DFT results

[HSE06] MgZrNi₂, (010)-oriented slab, ~10 Å thick, indexed on the ordered crystal's axes: mean density of states in a window of roughly ±0.2 eV centred on EF = 0.524 states/eV per atom
[vdW-DF3-opt2] Ag₄Sn (101) (I4/m), 10.6 Å thick layer: mean density of states in a window of roughly ±0.2 eV centred on EF = 0.304 states/eV per atom